Simulation summary

Q: What does TASK give for V_O + N near the interface of a-Al$_{2}$O$_{3}$ on bixbyite In$_{2}$O$_{3}$(001) (in the bixbyite In$_{2}$O$_{3}$ region, d = 7.3 Å from interface 1) (remark: one site in one model; shallow levels aren't counted; the defect moves or rebonds away from this site)?
A: The ground-state defect charge q for ε$_{F}$ at the valence-band maximum of In$_{2}$O$_{3}$ (bixbyite) is 4 e.